| crystal | symmetry | case | method | remark | result |
|---|---|---|---|---|---|
| WSi2 | I4/mmm | Ge migration by the interstitial mechanism | r2SCAN meta-GGA | not checked against measurements | in-plane migration barrier, (001) plane 2.53 eV; activation energy for migration in three dimensions 2.99 eV |
| In-Ga-O in the amorphous phase (In:Ga at. ratio 1:2) | - | Ga atom (bonded to 4 O; to 5 O without the defect; 2.37 Å from the defect) at an O vacancy holding two H (charge 0; as two H on metals; the missing O was bonded to 3 Ga; nearest metals Ga at 1.9 Å, Ga at 2.3 Å, Ga at 2.4 Å, Ga at 2.9 Å and Ga at 3.0 Å) | LAK on r2SCAN geometries | such values missed their lab check; a learned potential made the glass | C_Q(⁷¹Ga) 30.3 MHz |